DFT results

thallium impurity at the CSL Σ9 (221)[1-10] symmetric tilt boundary in fcc gold, A = 0.77 nm² per solute | GGA-PBEsol (remark: only its sign in r2SCAN was checked against measurements) | Rice-Wang change in cleavage work per impurity atom (negative when embrittling), impurity at its minimum-energy site on either cleaved surface: -0.86 eV
wurtzite-type GaN with ytterbium substituted on 4.17% of the cation sites, stress-free, Ga46Yb2N48 SQS supercell, one configuration, monodomain | HSE (remark: not checked against measurements) | stress-form piezoelectric constant (e33): 0.87 C m⁻² | stress-form piezoelectric constant (e31): -0.44 C m⁻² | stress-form piezoelectric constant (e15): -0.30 C m⁻² | e31,eff of a substrate-clamped thin film: -0.68 C m⁻²
dissociation of adsorbed HCOOH into adsorbed HCOO and H on F-precovered Mo(110) (10.7 F atoms per nm²), surface cell area 1.12 nm² | rev-vdW-DF2 (remark: the layer has a lower arrangement that the search missed; the barrier may be too high, as the path starts above the reactants' lowest state) | TS O···H distance (bond cleavage): 1.29 Å | TS imaginary mode frequency with a frozen slab (absolute value): 1182 cm⁻¹ | Q_ads^TS (Bader, net): -0.38 e | change in forward activation energy on including zero-point energy: -0.15 eV
diamond (carbon), O_C-V_C complex, charge -2, spin 1, about Cs symmetry, nucleus: C with 3 C at 1.49 to 1.50 Å, with the most spin | PBEsol on HSE06 geometries | A_iso(¹³C): 103 MHz | b(¹³C) (where A∥ = a + 2b): 24.7 MHz | atomic spin population (Voronoi partitioning): 0.461 electrons
clean TiC(100), MoO2Cl2 adsorbed, 1.21 nm² supercell | r2SCAN+rVV10 | nearest-neighbor distance from the molecule's Mo to surface C: 1.89 Å | nearest-neighbor distance from the molecule's O to surface Ti: 2.00 Å | nearest-neighbor distance from the molecule's Cl to surface Ti: 2.55 Å | maximum adsorption-induced Mo–Cl bond stretching in the molecule: 10 % | Bader net charge of the adsorbate: -1.05 e
a single Nb adatom on monolayer h-BN, unreacted with the surface | r2SCAN+rVV10 (remark: this method missed its lab check) | −E_ads, relative to the free atom (positive for stable adsorption): 0.93 eV
isolated system of one neutral iron atom and one neutral palladium atom, lowest-energy electronic solution found, vs. two non-interacting atoms | scalar-relativistic MP2 (remark: not checked against measurements) | interaction energy at a separation of 0.3 Å: 7717.8 eV | interaction energy at a separation of 0.35 Å: 5185.0 eV | interaction energy at a separation of 0.4 Å: 3603.9 eV | interaction energy at a separation of 0.45 Å: 2580.7 eV | interaction energy at a separation of 0.5 Å: 1899.5 eV | interaction energy at a separation of 0.6 Å: 1018.5 eV
gas-phase reaction CrI2 → CrI + I | PBE0-D3(BJ) | bond dissociation enthalpy (BDE) at 298 K: 231.2 kJ/mol | reaction entropy at 298 K and 1 bar: 109 J/(mol K)
reaction ScBr* → Sc* + Br* on Al/Sc-terminated Al3Sc(111) precovered with 13.8 Al per nm², surface cell area 1.16 nm² | optB88-vdW//rev-vdW-DF2 (remark: this method puts whole depositions too far uphill) | surface reaction energy ΔE, each adsorbate in its own cell: 1.15 eV
a shorted capacitor of wurtzite Al0.67Sc0.33N (0001) between N-ended ZrN(111) electrodes, 8 cation planes thick, ordered alloy with zigzag chains of the rarer cation, rock-salt ZrN strained to fit the film, abrupt single-domain model | LDA on r2SCAN+rVV10 geometries (remark: the same calculation in r2SCAN+rVV10 missed its lab check; an electrode reconstructed; includes any change in the interface's bonding) | electron barrier change ΔΦn upon polarization switching (away from the electrode minus toward it): 0.70 eV
gas-phase dissociative electron attachment e⁻ + SiH3(iBu) → SiH3 + iBu⁻ | B2GP-PLYP-D3(BJ)//ωB97X-D3(BJ) (remark: not checked against measurements) | thermochemical threshold Eth(0 K): 3.56 eV
gas-phase ion-pair formation e⁻ + BMe2(OH2) → BMe(OH2)⁺ + CH3⁻ + e⁻ | PBE0-D3(BJ)//ωB97X-D3(BJ) (remark: not checked against measurements) | thermochemical threshold Eth(0 K): 9.68 eV
a-InGaZnO4 obtained at a quenching rate of 3 K ps⁻¹, O atom (bonded to 1 In and 2 Ga; 2.78 Å from the defect) at an O vacancy holding two H (charge 0; as two H on metals; the missing O was bonded to 2 In and 1 Zn; nearest metals In at 2.0 Å, In at 2.1 Å, Zn at 2.2 Å, Ga at 2.9 Å and Zn at 3.3 Å) | HSE06 on r2SCAN geometries (remark: such values missed their lab check; a learned potential made the glass) | ¹⁷O quadrupolar coupling constant C_Q: 5.50 MHz
SiHCl2 adsorbed on Si-terminated C54-TiSi2(111) precovered with 3.7 N(CH3)2 per nm², 1.36 nm² cell | rev-vdW-DF2 (remark: the layer rearranges into a higher form than its reference, and a lower one may exist) | Bader charge on the adsorbate (net): -0.58 e | ΔWF on adsorption: 0.70 eV | maximum harmonic vibrational wavenumber of the adsorbate: 2119 cm⁻¹
SiH2(NMe2)2 adsorbed on amorphous HfO2 with 6.7 OH per nm², intact molecule, surface coverage 0.84 nm^-2 | rev-vdW-DF2//r2SCAN+rVV10 (remark: not checked against measurements; one small patch, and a learned potential made the glass) | adsorption energy, negative when adsorption is favourable: -0.88 eV
interstitial O2 in a-InGaZnO with In:Ga:Zn = 2:1:1, void-adjacent site where it sits as triplet O2 in charge state 0, one O not bonded to any metal, the other bonded to Zn at 2.49 Å | HSE06 (relaxed in HSE06) (remark: a learned potential made the glass; not checked against measurements, and a related check on crystals missed; one site in one model; includes a lasting rearrangement of the glass) | transition level ε(-2/0) measured down from the CBM: 0.42 eV | transition level ε(-2/-1) measured down from the CBM: 0.41 eV
bare TiN(100), reaction [C6H5N]H* + Hf(NMe2)4 → [C6H5N]Hf(NMe2)3* + HNMe2 (Hf(NMe2)4 = tetrakis(dimethylamido)hafnium) at a full inhibitor layer of aniline (bound by aniline → C6H6N* + ½ H2; 4.5 per nm²), less one molecule per cell,, 1.78 nm² cell, gas at 10 Pa | transition-state theory on rev-vdW-DF2//r2SCAN+rVV10 (remark: not checked against measurements; from a constrained structure, not a true saddle; with estimated vibrations) | log10 of the site-normalised net rate (s⁻¹) at 150 °C, parallel reactions not considered: -19.8 | log10 of the site-normalised net rate (s⁻¹) at 250 °C, parallel reactions not considered: -17.1 | log10 of the site-normalised net rate (s⁻¹) at 350 °C, parallel reactions not considered: -15.5
diamond cubic silicon (Fd-3m), point defect Hf_Si, 1×10²⁰ cm⁻³ neutral defects, Hf displaced from the lattice site after relaxation | PBEsol (partly with r2SCAN force constants) + T-matrix and Boltzmann transport (remark: the same calculation in r2SCAN missed its lab check; from a small supercell, whose images affect the defect strongly) | average inverse relaxation time for phonon-defect scattering at 1 THz (mass term only): 1.3 ns⁻¹ | average inverse relaxation time for phonon-defect scattering at 1.5 THz (mass term only): 13 ns⁻¹ | average inverse relaxation time for phonon-defect scattering at 2 THz (mass term only): 210 ns⁻¹ | average inverse relaxation time for phonon-defect scattering at 3 THz (mass term only): 83 ns⁻¹ | average inverse relaxation time for phonon-defect scattering at 4 THz (mass term only): 50 ns⁻¹ | average inverse relaxation time for phonon-defect scattering at 6 THz (mass term only): 58 ns⁻¹
O-site N in amorphous In-Zn mixed oxide ([In]:[Zn] = 1:3), on a fourfold-coordinated O site with Zn (1.93, 2.02, 2.03 Å) and In (2.11 Å) neighbors in the pristine host | DD-PBE0 (remark: a learned potential made the glass; not checked against measurements, and a related check on crystals missed; one site in one model) | O vacancy filling energy relative to ½N2 (q = 0 empty, q = -1 filled, EF at the CBM, negative if exothermic): 0.02 eV | O vacancy filling energy relative to ½N2 (q = +2 empty, q = -1 filled, EF at the CBM, negative if exothermic): -0.88 eV
decomposition of chemisorbed or physisorbed AlFI2 to surface-bound AlFI and I on Al/Rh-terminated RhAl(110) | harmonic transition-state theory on RPBE//rev-vdW-DF2 (remark: a pose with a barely broken bond is lower) | log10(k_rev/s⁻¹) at 300 °C, per site at unit coverages: 9.9
a-InGaO (In:Ga = 1:2), Ga atom (bonded to 4 O; 3.80 Å from the defect) at an O vacancy (charge +2; the missing O was bonded to 1 In and 2 Ga; nearest metals Ga at 1.8 Å, Ga at 2.2 Å, In at 2.7 Å, Ga at 3.5 Å and Ga at 3.5 Å) | LAK on r2SCAN geometries (remark: such values missed their lab check; a learned potential made the glass; includes a lasting rearrangement of the glass) | ⁷¹Ga quadrupolar coupling constant C_Q: 15.5 MHz
amorphous In-Ga-Zn oxide (In:Ga:Zn = 1:3:6), O atom (bonded to 1 In, 1 Ga and 2 Zn at 1.86 to 2.19 Å), defect-free, quenched sample 4 | HSE06 on r2SCAN geometries (remark: such values missed their lab check; a learned potential made the glass) | ¹⁷O quadrupolar coupling constant C_Q: 3.73 MHz
Si36O75H6 model of amorphous SiO2 with a 1:6 OH-to-Si ratio, reaction Si-OH + NH3 → Si-NH2 + H2O of one molecule with one Si-OH bond, single typical site, bond length 1.61 Å, target Si coordination: 4 O, leaving O coordination: 1 H and 1 Si, angle to the bond at O: 123° | rev-vdW-DF2 on r2SCAN+rVV10 geometries (remark: not checked against measurements; the glass is a bond-switching model) | pre-reactive complex energy relative to the separated reactants (free molecule and empty glass): -0.45 eV
silicon carbide (F-43m), B replacing Si at the coherent twin interface with (111) twin plane, rotation-type twin, total supercell charge -1 | r²SCAN (remark: not checked against measurements) | dopant segregation energy at the site closest to the fault plane, taken from the side of the polar fault with the lower dopant energy, negative values meaning segregation is favored: 0.022 eV | dopant segregation energy at the most favorable site near the fault, taken from the side of the polar fault with the lower dopant energy, negative values meaning segregation is favored: 0.002 eV